Simulation summary

monoclinic Y2RuO6 (space group C2/c, monoclinic)
functional: r2SCAN
magnetic energy difference ΔE = E_other − E_FM (lowest-energy other order): -12.2 meV per magnetic atom

tetragonal CrTiMoO6 (space group P4_2nm, tetragonal)
functional: r2SCAN+U
magnetic energy difference ΔE = E_other − E_FM (lowest-energy other order): 12 meV per magnetic atom